At the HSE level, Mn3Al2B2 in Cmmm, orthorhombic (AFM, alternating (001) planes) (remark: doubtful: it includes the strain energy of another functional's geometry) shows a ΔE vs. FM start of -279.4 meV per Mn atom.